Co interstitial in a-Ta$_{3}$N$_{5}$, charge +3, Fermi level at mid-gap, mean over cells' lowest sites | PBEsol on r²SCAN geometries (remark: not checked against measurements; a learned potential made the glass; the glass settled further in some cells) | solution energy (against bulk Co) -1.04 eV | solution energy (against a free Co atom) -6.86 eV
trinickel silicide (Ni$_{3}$Si) (Pm-3m), substitutional tin on the silicon site ($\mathrm{Sn_{Si}}$), rich limits set by the pure elements or spontaneous vacancies, ignoring other compounds | RPBE on r²SCAN geometries (remark: not checked against measurements) | solution energy (Ni-rich, Sn from bulk Sn) -0.24 eV | solution energy (Si-rich, Sn from bulk Sn) 1.46 eV
an extra Sb atom in amorphous sp²-bonded BN, charge +1, Fermi level at mid-gap, mean over cells' lowest sites | HSE06 on r²SCAN geometries (remark: not checked against measurements; the glass is a bond-switching model; the guest binds to a flaw of the glass in some cells; the glass settled further in some cells) | solution energy (against a free Sb atom) -0.98 eV
tungsten disilicide (WSi$_{2}$) (I4/mmm), substitutional germanium on the silicon site ($\mathrm{Ge_{Si}}$), rich limits set by the pure elements or spontaneous vacancies, ignoring other compounds | PBEsol on r²SCAN geometries (remark: not checked against measurements; may not be converged with the cell's size) | solution energy (W-rich, Ge from bulk Ge) 0.09 eV | solution energy (Si-rich, Ge from bulk Ge) 0.76 eV
ruthenium monosilicide (RuSi) (Pm-3m), substitutional calcium on the ruthenium site ($\mathrm{Ca_{Ru}}$), rich limits set by the pure elements or spontaneous vacancies, ignoring other compounds | RPBE on r²SCAN geometries (remark: not checked against measurements; may not be converged with the cell's size) | solution energy (Ru-rich, Ca from bulk Ca) 3.31 eV | solution energy (Si-rich, Ca from bulk Ca) 2.84 eV
vanadium nitride (VN) (P-6m2), substitutional tin on the vanadium site ($\mathrm{Sn_{V}}$) | optB86b-vdW on r²SCAN geometries (remark: not checked against measurements) | solution energy (against bulk Sn and bulk V) 6.75 eV
titanium monosilicide (TiSi) (Pnma), bound Br–vacancy pair, with the vacancy on the Si site,, Br next to 5 Ti and 2 Si, including the vacancy's formation, Br taken from Br2 gas, removed Si referred to the pure element | RPBE on rescaled r²SCAN geometries (remark: not checked against measurements) | solution energy (without zero-point energy) 3.17 eV | solution energy (with zero-point energy from r2SCAN) 3.20 eV
nickel disilicide (NiSi$_{2}$) (Fm-3m), substitutional hafnium on the nickel site ($\mathrm{Hf_{Ni}}$) | DFT-r2SCAN (remark: not checked against measurements) | solution energy (against bulk Hf and bulk Ni) 3.48 eV
titanium trialuminide (TiAl$_{3}$) (I4/mmm), substitutional cadmium on the titanium site ($\mathrm{Cd_{Ti}}$), rich limits set by the pure elements or spontaneous vacancies, ignoring other compounds | DFT-r2SCAN (remark: not checked against measurements) | solution energy (Ti-rich, Cd from bulk Cd) 2.94 eV | solution energy (Al-rich, Cd from bulk Cd) 1.20 eV
titanium nitride (TiN) (Fm-3m), substitutional iridium on the nitrogen site ($\mathrm{Ir_{N}}$), rich limits set by the pure elements or spontaneous vacancies, ignoring other compounds | DFT-r2SCAN (remark: not checked against measurements) | solution energy (Ti-rich, Ir from bulk Ir) 4.83 eV | solution energy (N-rich, Ir from bulk Ir) 7.04 eV
an extra Ru atom in amorphous MgAl2O4, charge +2, Fermi level at mid-gap, mean over cells' lowest sites | HSE06 on r²SCAN geometries (remark: not checked against measurements; a learned potential made the glass) | solution energy (against a free Ru atom) -2.21 eV
Ta4N3 (I4/mmm), Al on N's site, vacancy-ordered rock-salt structure, the lowest of the inequivalent sites | DFT-r2SCAN (remark: not checked against measurements; the ideal crystal is unstable in this method) | solution energy (against bulk Al and N2) 7.73 eV